{"formula": "TaPtTe4", "sg": "P2/m, monoclinic", "xc": "PET-MAD-S 1.6 (machine-learned potential)", "remark": "doubtful: it includes the strain energy of another functional's geometry", "formation energy [eV per atom]": -0.3}
{"formula": "ordered AlP0.25As0.75", "sg": "Pmm2, orthorhombic", "xc": "WC", "electron band mass [mₑ]": 0.30}
{"formula": "Cu2Co3MoO8", "sg": "R-3m, rhombohedral", "xc": "PBE+U", "lattice parameter along the a axis [angstrom]": 6.015, "c [angstrom]": 14.84}
{"formula": "SrV2O6", "sg": "Fm-3m", "xc": "DFT-PBE", "formation energy [eV per atom]": -2.4}